{"compound": "SnCa3O4", "space_group": "Amm2, No. 38", "method": "DFT (r2SCAN)", "ρ_calc [g/cm^3]": 4.26, "energy above the convex hull of competing phases [meV per atom]": 62, "energy of cohesion [eV/atom]": 5.35, "total DOS at the Fermi energy [per eV per atom]": 0.05}
{"compound": "Mn2Te2Se", "space_group": "C2/m", "method": "r2SCAN+rVV10", "maximum atomic magnetic moment μ_max [μ_B]": 4.12, "magnetisation μ0M [T]": 0.03, "magnitude of the spin polarization at the Fermi level [%]": 2, "magnetic energy difference ΔE = E_other − EFM (lowest-energy other order) [meV per magnetic atom]": -46}
{"compound": "TaGaPtTe5", "space_group": "P2_1/m, No. 11", "method": "r2SCAN+rVV10", "atomic volume [Å3/atom]": 27.5}
{"compound": "RhPt3O5", "space_group": "P2/m, No. 10", "method": "r2SCAN+rVV10", "maximum atomic magnetic moment μ_max [μ_B]": 0.23, "magnetisation μ0M [T]": 0.03, "magnitude of the spin polarization at the Fermi level [%]": 37, "magnetic energy difference ΔE = E_other − EFM (lowest-energy other order) [meV per magnetic atom]": -7}
{"compound": "ZrAl2S5", "space_group": "C2/c, No. 15", "method": "r2SCAN+rVV10", "formation energy from the elements [eV/atom]": -1.39}
{"compound": "Al3LaTe6", "space_group": "I422, No. 97", "method": "r2SCAN+rVV10", "formation energy from the elements [eV/atom]": -0.85}
{"compound": "AgKF3", "space_group": "Pnma, No. 62", "method": "DFT (r2SCAN)", "formation energy from the elements [eV/atom]": -2.05}
{"compound": "Co2HfSnO6", "space_group": "I4122", "method": "r2SCAN+U+rVV10", "formation energy from the elements [eV/atom]": -2.14}
{"compound": "AlFe2Li5O8", "space_group": "C2, No. 5", "system": "double counting: following, bands: pbesol, kelvin: 600", "method": "PBEsol+DMFT at 600 K", "magnetic-ion contribution to the states at the poorer edge of the DMFT gap (0 if there is no gap or a wide band sets it) [%]": 46}
{"compound": "Ti2HfO", "space_group": "Cmmm, No. 65", "system": "(021) facet", "method": "DFT (r2SCAN)", "specific surface energy [J/m²]": 2.12}
{"compound": "Cr3Sc2Ge4", "space_group": "Pnma, No. 62", "method": "DFT (r2SCAN)", "total magnetic moment per atom [μ_B/atom]": 0.00}
{"compound": "Cu4MgO3", "space_group": "Pm", "method": "DFT (r2SCAN)", "formation energy from the elements [eV/atom]": -1.03}